DFT results

## BaReF6 (space group R-3)
optB88-vdW results
remark: doubtful: it includes the strain energy of another functional's geometry
energy of formation: -2.87 eV per atom

## In2Al2PSb3 (space group P-4m2, #115)
GGA-PBEsol results
energy of formation: -0.10 eV per atom

## TaZr2W3C3 (tantalum zirconium tungsten carbide) (space group P3m1, #156)
AM05 results
remark: doubtful: it includes the strain energy of another functional's geometry
energy of formation: -0.38 eV per atom

## Ba2ScBiO6 (barium scandium bismuth oxide) (space group Fm-3m, #225)
HSE06 results
remark: doubtful: it includes the strain energy of another functional's geometry
energy of formation: -2.48 eV per atom

## ordered Mo0.75W0.25O3 (space group P1, #1)
r²SCAN results
energy of formation: -2.13 eV per atom

## Pt4TeS3Se4 (space group Cm)
HSE06+D3(BJ) results
remark: doubtful: it relaxed to a cell whose proportions differ from the given one's by over 8%
energy of formation: -0.48 eV per atom

## Cs2TaBiO6 (space group Fm-3m)
MS1 results
energy of formation: -1.69 eV per atom

## Hf3N4 (hafnium nitride) (space group C2/m, #12)
MACE-MPA-0 (machine-learned potential) results
energy of formation: -1.73 eV per atom

## Hf3Zr (space group Pm-3m)
GGA-PBEsol results
energy of formation: 0.06 eV per atom

## NaGaP2Se3S3 (space group P1, #1)
PET-OMat-S+D3(BJ) (machine-learned potential) results
energy of formation: -0.50 eV per atom

## VIr5 intermetallic (space group P4/mmm, #123)
WC results
remark: doubtful: it includes the strain energy of another functional's geometry
energy of formation: -0.18 eV per atom

## PtTe (platinum telluride) (space group R3m, #160)
r²SCAN results
energy of formation: -0.29 eV per atom

## MoRu7 (space group P-6m2)
SevenNet-0 (machine-learned potential) results
energy of formation: 0.05 eV per atom

## Ti3V3C4Si2 (space group P3m1, #156)
PET-OMAD-S (machine-learned potential) results
energy of formation: -0.77 eV per atom

## CaWF6 (calcium tungsten fluoride) (space group Fm-3m, #225)
GGA-PBEsol results
energy of formation: -2.87 eV per atom

## Ag2In4Ni2BiSb3 (space group C2, #5)
BEEF-vdW results
energy of formation: 0.07 eV per atom